Computed values

Zr2Co3Ni (R-3m), ε_biax = -0.75% in the (10-10) plane by PET-OMAD-S (machine-learned potential) => strain-induced change in total energy 1.494 meV per atom, avg. in-plane stress (+ = tension) -2.479 GPa
AuAs3O6 (P2/m) by TM => formation energy per atom -0.7 eV/atom
HfSn3S7Se (R3m) by MACE-MPA-0 (machine-learned potential) => B0 36 GPa
zinc-blende BeS (F-43m), ε_biax = +1.5% in the (111) plane by SevenNet-0 (machine-learned potential) => strain-induced change in total energy 3.930 meV per atom, avg. in-plane stress (+ = tension) 2.833 GPa